{"formula": "Pb4CdSe2Te3", "sg": "R3m, rhombohedral", "xc": "DFT-r2SCAN", "hole effective mass mh* harmonically averaged over directions [m_0]": 0.247}
{"formula": "In2Al3GaP4Sb2", "sg": "Cm, monoclinic", "xc": "DFT-HSE06", "hole effective mass mh* harmonically averaged over directions [m_0]": 0.216, "ΔH_mix relative to InGa2P2Sb (Cm) and InAl2P2Sb (Cm) [meV per atom]": 1.086}
{"formula": "LiTlO2 (lithium thallium oxide)", "sg": "P3m1, trigonal", "xc": "DFT-PBEsol", "hole effective mass mh* harmonically averaged over directions [m_0]": 0.982, "Hill-averaged shear modulus GH [GPa]": 28.08, "modulus of elasticity (Hill average) [GPa]": 76.27, "elastic stiffness c11 [GPa]": 156.6, "elastic stiffness c12 [GPa]": 84.80}
{"formula": "CuNCO", "sg": "P21/m, monoclinic", "xc": "mBJ", "remark": "doubtful", "hole effective mass mh* harmonically averaged over directions [m_0]": 2.005}
{"formula": "Li6BiSb (lithium bismuth antimonide)", "sg": "Pmmn, orthorhombic", "case": "2/2 superlattice", "xc": "MVS", "hole effective mass mh* harmonically averaged over directions [m_0]": 0.328}
{"formula": "β-BaHfP2O8", "xc": "LDA+U", "remark": "doubtful", "hole effective mass mh* harmonically averaged over directions [m_0]": 2.490}
{"formula": "Li2SrGeSe2S2", "sg": "Fmm2, orthorhombic", "xc": "DFT-r2SCAN", "hole effective mass mh* harmonically averaged over directions [m_0]": 0.768}
{"formula": "LaInF6 (lanthanum indium fluoride)", "sg": "Fm-3m, cubic", "xc": "DFT-r2SCAN", "remark": "doubtful", "hole effective mass mh* harmonically averaged over directions [m_0]": 1.396}
{"formula": "Ca2LaNbO6 (calcium lanthanum niobium oxide)", "sg": "R3, rhombohedral", "xc": "GAM", "hole effective mass mh* harmonically averaged over directions [m_0]": 3.464}
{"formula": "SrBeAsH", "sg": "P3m1", "xc": "GLLB-SC", "hole effective mass mh* harmonically averaged over directions [m_0]": 0.900}
{"formula": "Ba2Sr2Ca4Si3Ge", "sg": "I4mm, tetragonal", "xc": "r2SCAN+SOC", "hole effective mass mh* harmonically averaged over directions [m_0]": 0.380}
{"formula": "K2MoOF5", "sg": "I4mm", "xc": "DFT-PBEsol", "remark": "doubtful: two programs disagree under PBEsol", "hole effective mass mh* harmonically averaged over directions [m_0]": 7.551}